Crystal; Symmetry; Functional; Remark; Result
AlCNSi; Pmn2_1, no. 31; r2SCAN meta-GGA; -; atomic volume 10.4 A^3/atom
Ca2Cs3F7; I4/mmm, no. 139; HSE06 hybrid DFT; -; calculated minimum vertical gap between the valence and conduction bands 6.01 eV
LaO4Y (11-1); P2_1/m, no. 11; r2SCAN meta-GGA; -; "semilocal IP 5.67 eV; E_vac − E_CBM (semilocal DFT) 1.66 eV"
V4Re2Si4O25; P-1; HSE06 hybrid DFT; -; calculated E_gap 5.08 eV
(VO)2(SO4)2·H2O; P-1; r2SCAN+U+rVV10; -; bulk modulus 47 GPa
B16Bi8Fe7LaO48; P-1, no. 2; r2SCAN+U; -; calculated E_gap 2.21 eV
As6GdIn16Se36V; P1, no. 1; r2SCAN+rVV10; the magnetic order is undecided; "largest atomic magnetic moment 6.98 μ_B; magnetic polarization J 0.04 T; energy of the lowest non-ferromagnetic order relative to the ferromagnetic state -1 meV per magnetic atom"
B4Ga2Mo2Nb (010); Immm, no. 71; r2SCAN meta-GGA; -; work function Φ 3.97 eV